Computed values

double perovskite Sr2AlTaO6 [Fm-3m] | DFT-r2SCAN | heat of formation: -3.38 eV/atom
Zn2Sn3O8 [C2/m] | DFT-r2SCAN | average volume per atom: 12.3 Å³/atom
K2Co3V2O8(OH)2 [C2/m] | r2SCAN+U | highest magnetic moment on any atom: 2.59 Bohr magnetons | magnetisation μ0M: 0.00 T | energy change from FM to the most stable non-FM ordering: -6 meV per magnetic atom
HfTiTc [Imma] | DFT-r2SCAN | heat of formation: -0.38 eV/atom
SrPdTeO6 [P312] | DFT-r2SCAN | ρ: 5.47 g/cm^3 | E_compound − E_competing phases: -65 meV/atom | cohesive energy: 4.32 eV/atom
SrV2O5 [Pmmn] | a search for hops corrected in HSE06 (with a learned potential, which alone relaxed some or all structures) | copper interstitial migration energy along the most favorable pathway (HSE06): 0.081 eV
Sc2Ge3 [Immm] | DFT-r2SCAN | average volume per atom: 18.9 Å³/atom
orthorhombic BaGeO3, (0 0 1)-oriented surface | DFT-r2SCAN | valence band maximum below the vacuum level: 5.39 eV